Computed values

Q: What does r2SCAN meta-GGA give for a Si dangling bond (backed by two N and one O) near the interface of Si4O5N2 on Si(001) (1.9 Å into the amorphous Si4O5N2 from interface 1, total charge 0, reaction: Si• + HCl → Si-Cl + H) (remark: one path at one site in one model; an end point may not be fully relaxed; only H's modes are counted, with one too many at the saddle; not checked against measurements)?
A: The ZPE correction to the forward barrier (H) is -0.155 eV, the ΔZPE of the forward barrier for D is -0.110 eV, the ΔZPE of the reverse barrier with hydrogen is 0.013 eV, the zero-point vibrational energy correction to the reverse activation barrier, deuterium isotope is 0.009 eV, the ZPE correction to the reaction energy (H) is -0.168 eV and the ΔZPE of reaction for D is -0.119 eV.

Task: estimate the r2SCAN+rVV10 result for initially clean InP(110) after adsorption of 10.9 H atoms per nm² (surface unit cell of 1.47 nm²) (remark: a rebuilt layer, which a real surface needn't reach).
Answer: back bonds broken per computational cell 2